Computed values

LAK on r2SCAN geometries gives an In atom (bonded to 5 O; 3.89 Å from the defect) at an O vacancy holding one H (charge +1; as H on metal; the missing O was bonded to 1 In, 1 Ga and 1 Zn; nearest metals Zn at 1.9 Å, Ga at 2.0 Å, In at 2.2 Å, Ga at 2.6 Å and Ga at 2.9 Å) in a-InGaZnO4 (remark: such values missed their lab check, which had only other elements; a learned potential made the glass) a ¹¹⁵In NQCC (C_Q) of 303 MHz.